DFT results

## c-Si, Ge–Si defect pair (Ge(Si)–Si(i)), charge +1, spin 1/2, about Cs symmetry, nucleus: Si with 4 Si at 2.35 to 2.38 Å, 3.06 Å from the atom with the most spin, mean of 2 alike
PBEsol on HSE06 geometries results
remark: this charge is never the stable one; the isotropic part lacks core polarization
isotropic ²⁹Si hyperfine coupling a: -13.4 MHz
axial ²⁹Si hyperfine coupling b (A∥ = a + 2b): -1.53 MHz